Simulation summary

Formula	Case	Functional	Remark	Core-level Ga 2p3/2 binding-energy shift (relative to the substrate's own line) [eV]
bare GaN(10-10)	surface Ga atom (bonded to H and 3 N; 0.1 Å above the adsorbate-free surface's top heavy atom) beside reacted SiH3(NiPr2) (split into C6H16NSi (on Ga and N) and H (on Ga)), coverage 1.01 per nm²	PBEsol ΔSCF on r²SCAN+rVV10 geometries	its lab check passed, but had no case like this; other products may be lower	0.44
bare (010)-oriented β-Ga2O3 surface	surface Ga atom (bonded to 3 O, and to O of the adsorbate; 0.2 Å below the adsorbate-free surface's top heavy atom) beside intact adsorbed MoO2Cl2, adsorbate coverage of 0.73 per nm²	PBEsol ΔSCF on r²SCAN+rVV10 geometries	its lab check passed, but had no case like this; the surface is metastable, as it has a lower form; at best metastable, as a reacted form is lower	-0.32